compound; system; method; remark; segregation energy relative to a substitutional site in bulk CoSi₂ (negative = favorable segregation) [eV]
C1 (CaF2-type) CoSi₂ with Zn substituted on Co sites at the Σ11 (113)[11̄0] symmetric tilt grain boundary; on a Co site at a distance of 3.6 Å from the grain boundary plane, 1 solute atom per 0.94 nm² of boundary; DFT (r2SCAN); not checked against measurements; -0.05
Si-site B at the coincidence heterointerface of CoSi₂(111) (Si termination) with TaN(0001) (WC prototype, Ta termination); substituting on the most compressed Si site, one solute atom per 0.86 nm², matched at 7:12 surface cells, rotated by 10.9°, TaN strained by -2.2% and -2.2%; DFT (r2SCAN); "not checked against measurements; an idealized interface, with no sites tried inside the TaN"; -1.40